DFT results

| compound | symmetry | system | theory | remark | result |
|---|---|---|---|---|---|
| KGe3As3 | Pnma | - | r2SCAN+rVV10 | - | density 4.51 g/cm³; energy above competing phases 13 meV/atom; cohesive energy 3.43 eV/atom |
| PbCaN2 | P-4m2 | non-spin-polarized | DFT-r2SCAN | - | formation energy -0.04 eV per atom |
| In5Te | Cm | - | r2SCAN+rVV10 | - | volume 28.3 Å³ per atom |
| GeSiO4 | I-4 | - | DFT-r2SCAN | - | density 2.97 g/cm³; energy above competing phases 52 meV/atom |
| In2Te2S | R3m | - | r2SCAN+rVV10 | - | density 5.52 g/cm³; energy above competing phases 47 meV/atom; cohesive energy 3.17 eV/atom |
| Nb4SrO6 | P4/mmm | (0 0 1) surface plane | DFT-r2SCAN | - | surface energy 1.06 J/m² |
| Co4YB | P6/mmm | - | DFT-r2SCAN | - | formation energy -0.21 eV per atom |
| M23C6-type Cr21Mo2C6 | - | - | DFT-r2SCAN | the magnetic order is undecided | largest atomic moment 2.29 μB; magnetisation 0.05 T; size of the spin polarisation at Fermi level 1 %; lead of parallel spins over the best other order -10 meV per magnetic atom |
| Ta2AgLaO7 | I-4m2 | - | DFT-r2SCAN | - | formation energy -2.88 eV per atom |
| K3NaRu2O8 | P-3m1 | - | DFT-HSE06 | - | calculated band gap 2.55 eV |
| BeMgSi2P4 | I-4 | - | DFT-r2SCAN | - | volume 18.8 Å³ per atom |
| Zn3Rh | I4/mmm | - | the RPA on a reaction (on r2SCAN's orbitals) | - | energy to give off solid Zn by the RPA 0.03 eV per Zn atom |